[optB88-vdW//rev-vdW-DF2] CH4 adsorbed on Ru(10-15) precovered with 7.4 CH3 per nm², 1.35 nm² cell (remark: the same calculation in rev-vdW-DF2 missed its lab check on clean surfaces): Ead (negative = bound) = -0.24 eV, ΔΔE_ads vs. clean surface (positive = weaker binding) = 0.07 eV
[rev-vdW-DF2] AlClI2 adsorbed on Al-terminated NiAl(100) (remark: this method missed its lab check; some starts fell apart, so it may be short-lived): Ead (negative = bound) = -3.05 eV, formation energy ΔEf with respect to solid aluminum and gaseous HCl, HI and H2 = -5.85 eV
[r²SCAN+rVV10//rev-vdW-DF2] I(ads) on Rh(111) predosed with Cl to 6.0 atoms per nm², A = 1.01 nm² (remark: the same calculation in rev-vdW-DF2 missed its lab check on clean surfaces; the slab's lower magnetic state isn't used): Ead (negative = bound) = -2.93 eV, ΔΔE_ads vs. clean surface (positive = weaker binding) = 0.69 eV
[r²SCAN+rVV10//rev-vdW-DF2] (CH3)2NNH2 on Mo(110) with 3.6 preadsorbed PF3 per nm², A = 1.12 nm² (remark: the same calculation in rev-vdW-DF2 missed its lab check on clean surfaces): Ead (negative = bound) = -2.40 eV, ΔΔE_ads vs. clean surface (positive = weaker binding) = -0.43 eV
[RPBE//rev-vdW-DF2] IrCl3 on Ir(111) with 7.8 preadsorbed CO per nm², A = 1.03 nm² (remark: the same calculation in rev-vdW-DF2 missed its lab check on clean surfaces; the layer rearranges into a higher form than its reference, and a lower one may exist): Ead (negative = bound) = -0.78 eV
[RPBE-D3//r²SCAN+rVV10] ZrCp(NMe2)3 adsorbed on hydroxylated monoclinic HfO2(001), with 7.6 bridging OH per nm², molecular adsorption, coverage 0.95 nm⁻² (remark: not checked against measurements; at best metastable, as a reacted form is lower in r2SCAN+rVV10): energy of adsorption, negative when adsorption is favorable = -1.02 eV
[RPBE-D3//r²SCAN+rVV10] CO adsorbed on fluorinated α-Al2O3(1-102), with 8.2 terminal F and 8.2 bridging F per nm², coverage 0.82 per nm², intact (remark: not checked against measurements; the surface is metastable, as it has a lower form): energy of adsorption, negative when adsorption is favorable = -0.15 eV